ZrNb2N in P4/nmm
functional: BEEF-vdW
density of states within about 0.4 eV of the Fermi level: 0.808 states/eV per atom

In3AsSb2 in F222
functional: r2SCAN+SOC
density of states within about 0.4 eV of the Fermi level: 0.391 states/eV per atom